Within PBE, a (001)-oriented surface of rutile (TiO$_2$) (film thickness 7.4 Å) (remark: doubtful: it includes the strain energy of another functional's geometry) is found to have an E$_{surf}$ of 1.5 J/m². When TiO2 (rutile, P42/mnm) is measured, the mean surface energy is 2.2 J/m² (surface enthalpy).
full-Heusler Ru$_2$CrSi (110) (film thickness 8.3 Å) was studied in PBEsol (remark: not the ground state), where its E$_{surf}$ equals 2.7 J/m².
Within PBEsol, CaSrSTe (11$\bar{2}$0) (R3m, no. 160) (film thickness 11.0 Å) (remark: doubtful: it includes the strain energy of another functional's geometry) is found to have an E$_{surf}$ of 0.7 J/m².
The (100) surface of Ni3Fe (I4/mmm) (5.2 Å film) was studied in SevenNet-0 (machine-learned potential), where its E$_{surf}$ equals 2.0 J/m².
Within PBEsol, the (100) surface of GaAlSb2 (P-4m2) (19.6 Å film) is found to have an E$_{surf}$ of 0.6 J/m².
bcc Fe (001) (film thickness 9.9 Å) was studied in r²SCAN (remark: doubtful: it includes the strain energy of another functional's geometry), where its E$_{surf}$ equals 2.3 J/m². As measured, Fe (Im-3m) has a mean surface energy of 2.1 J/m² (generally measured just below the melting point).
CuPt-ordered In$_{0.5}$Ga$_{0.5}$As (11$\bar{2}$0) (film thickness 8.4 Å) was studied in MACE-MPA-0 (machine-learned potential), where its E$_{surf}$ equals 0.4 J/m².
Within PET-MAD-S 1.6 (machine-learned potential), Zn$_2$C (001) (P4$_2$/mnm, no. 136) (film thickness 4.9 Å) is found to have an E$_{surf}$ of 1.7 J/m².
Within PBE, the (010) surface of Rh2Cu3Al5 (Cm) (4.1 Å film) is found to have an E$_{surf}$ of 1.4 J/m².
The (100) surface of Cu2As (P4/nmm) (7.5 Å film) was studied in PBEsol, where its E$_{surf}$ equals 1.0 J/m².
SnInAu (110) (I4mm, no. 107) (film thickness 7.0 Å) was studied in PBE, where its E$_{surf}$ equals 0.3 J/m².
Pb$_3$Se$_2$Te (100) (Immm, no. 71) (film thickness 8.9 Å) was studied in PBEsol (remark: doubtful: it includes the strain energy of another functional's geometry), where its E$_{surf}$ equals 0.3 J/m².